DFT results

With MACE-MPA-0 (machine-learned potential), we obtain for BaSrLi4 (Immm) a lowest optical phonon frequency at Γ (imaginary shown as negative) of -53.54 cm-1.

Calculations on In7PAs6 (R3m) (at 6 GPa) with DFT (r2SCAN) yield a lowest optical phonon frequency at Γ (imaginary shown as negative) of 24.62 cm-1.

Calculations on Ruddlesden-Popper barium orthostannate (I4/mmm) with DFT-PBEsol yield a lowest optical phonon frequency at Γ (imaginary shown as negative) of 86.73 cm-1, a directionally averaged lattice thermal conductivity κL at 300 K of 4.557 W/(m·K), a κL,c(300 K) of 3.930 W/(m·K) and an average κL at 300 K (isotopically pure) of 4.576 W/(m·K).

Calculations on Ga4CO4 (I-4) (+1.5% uniaxial strain along [110]) with DFT (r2SCAN) yield a lowest optical phonon frequency at Γ (imaginary shown as negative) of 158.0 cm-1, a relative permittivity εr (electronic contribution, averaged over directions) of 4.095 and a n_avg (long-wavelength limit, mean over directions) of 2.024.

Calculations on Co2NiAl3 (C2/m) (-3% biaxial strain in the (001) plane) with hybrid DFT (HSE06) yield a lowest optical phonon frequency at Γ (imaginary shown as negative) of 188.7 cm-1.

With PET-OMat-S+D3(BJ) (machine-learned potential), we obtain for Li2CdGeSe2Te2 (Fmm2) (-1% biaxial strain in the (010) plane) a lowest optical phonon frequency at Γ (imaginary shown as negative) of 35.40 cm-1.

With GFN1-xTB (tight binding), we obtain for Pb3CaTe4 (Cmmm) a lowest optical phonon frequency at Γ (imaginary shown as negative) of 26.80 cm-1.

Calculations on Si5C3Ge2 (I-4m2) with DFT (r2SCAN) yield a lowest optical phonon frequency at Γ (imaginary shown as negative) of 87.16 cm-1.

Calculations on HfNb3C4 (Cmmm) with PET-OMat-S (machine-learned potential) yield a lowest optical phonon frequency at Γ (imaginary shown as negative) of 97.55 cm-1.

Calculations on HgPbF6 (R-3) with DFT-PBEsol yield a lowest optical phonon frequency at Γ (imaginary shown as negative) of 74.57 cm-1.

With DFT-PBEsol, we obtain for RbBaF3 (R3c) a lowest optical phonon frequency at Γ (imaginary shown as negative) of 74.07 cm-1, a relative permittivity εr (electronic contribution, averaged over directions) of 2.150, a n_avg (long-wavelength limit, mean over directions) of 1.466 and an optical anisotropy Δn (ne − no) of -0.006.

Calculations on SnGe2C5 (R3m) with GFN1-xTB (tight binding) yield a lowest optical phonon frequency at Γ (imaginary shown as negative) of 73.30 cm-1.

Calculations on MgLa2Y (I-4m2) with DFT-PBEsol yield a lowest optical phonon frequency at Γ (imaginary shown as negative) of 46.78 cm-1.

With DFT-PBEsol, we obtain for Hf2Pt2TlSb (I-42d) a lowest optical phonon frequency at Γ (imaginary shown as negative) of 77.17 cm-1.

With PET-OMAD-S (machine-learned potential), we obtain for GaAl2B2As5 (Imm2) a lowest optical phonon frequency at Γ (imaginary shown as negative) of 62.63 cm-1, a directionally averaged lattice thermal conductivity κL at 300 K of 24.69 W/(m·K) and an average κL at 300 K (isotopically pure) of 25.40 W/(m·K).

Calculations on In3AlP2Sb2 (P3m1) with DFT-PBEsol yield a lowest optical phonon frequency at Γ (imaginary shown as negative) of 30.27 cm-1.

With hybrid DFT (HSE06), we obtain for Cd2Zn3S2Se3 (R3m) a lowest optical phonon frequency at Γ (imaginary shown as negative) of 31.28 cm-1.

Calculations on gallium nitride (R3m) (+1.6% biaxial strain in the (0001) plane) with r2SCAN+D4 yield a lowest optical phonon frequency at Γ (imaginary shown as negative) of 91.24 cm-1, a relative permittivity εr (electronic contribution, averaged over directions) of 5.553 and a n_avg (long-wavelength limit, mean over directions) of 2.356. In the lab, unstrained GaN (P63mc) shows an electronic permittivity of 5.35 and a refractive index of 2.6 (at 400 nm).

With DFT-PBEsol, we obtain for AgCu2Al4 (I4/mmm) a lowest optical phonon frequency at Γ (imaginary shown as negative) of -48.24 cm-1.

With DFT-PBEsol, we obtain for moissanite-6H (silicon carbide) (+2.4% biaxial strain in the (0001) plane) a lowest optical phonon frequency at Γ (imaginary shown as negative) of 139.6 cm-1, a directionally averaged lattice thermal conductivity κL at 300 K of 244.1 W/(m·K), a κL (⊥ c, 300 K) of 276.0 W/(m·K), a κL,c(300 K) of 180.4 W/(m·K) and an average κL at 300 K (isotopically pure) of 269.1 W/(m·K). Measurements on unstrained SiC (6H, P63mc) find a thermal conductivity of 4.9 W/(cm K), or 490 W/(m K) (298 K), a thermal conductivity of 490 W/(m K) (single crystal, in the basal plane, 300 K, high purity) and a thermal conductivity of 273 W/(m K) (single crystal, along c, 300 K, semi-insulating).

Calculations on Ba2Zn2AsSbF2 (P4mm) (-0.5% uniaxial strain along [100]) with PET-MAD-S 1.6 (machine-learned potential) yield a lowest optical phonon frequency at Γ (imaginary shown as negative) of 63.83 cm-1.

Calculations on Cd4Se3Te (R3m) with Stillinger-Weber (force field) yield a lowest optical phonon frequency at Γ (imaginary shown as negative) of 43.50 cm-1.

With PET-OMAD-S+D3(BJ) (machine-learned potential), we obtain for AlSCl (P3m1) a lowest optical phonon frequency at Γ (imaginary shown as negative) of 61.66 cm-1.

Calculations on Ti3RuCN3 (P4mm) with PET-MAD-S 1.6 (machine-learned potential) yield a lowest optical phonon frequency at Γ (imaginary shown as negative) of -61.13 cm-1.

Calculations on Hg4MgSeTe4 (R3m) with DFT-PBEsol yield a lowest optical phonon frequency at Γ (imaginary shown as negative) of 15.55 cm-1.

Calculations on BaMg2Cu2 (I4/mmm) with hybrid DFT (HSE06) yield a lowest optical phonon frequency at Γ (imaginary shown as negative) of 87.53 cm-1.

Calculations on MgZnTe2 (I-42d) with DFT-PBEsol yield a lowest optical phonon frequency at Γ (imaginary shown as negative) of 50.68 cm-1.

With DFT-PBEsol, we obtain for Zn5S2Se3 (Imm2) (+2.4% uniaxial strain along [010]) a lowest optical phonon frequency at Γ (imaginary shown as negative) of 56.77 cm-1, a relative permittivity εr (electronic contribution, averaged over directions) of 6.904 and a n_avg (long-wavelength limit, mean over directions) of 2.627.

Calculations on B2NAs (P-4m2) (+1.6% uniaxial strain along [001]) with DFT-PBEsol yield a lowest optical phonon frequency at Γ (imaginary shown as negative) of 307.9 cm-1.

Calculations on KAu2PSe4 (I222) (at 1.5 GPa) with DFT (r2SCAN) yield a lowest optical phonon frequency at Γ (imaginary shown as negative) of 19.07 cm-1.

Calculations on Zr3Ni (P4/mmm) with hybrid DFT (HSE06) yield a lowest optical phonon frequency at Γ (imaginary shown as negative) of 102.3 cm-1.

Calculations on 6H-CdI2 (P3m1) with rVV10 yield a lowest optical phonon frequency at Γ (imaginary shown as negative) of 15.35 cm-1.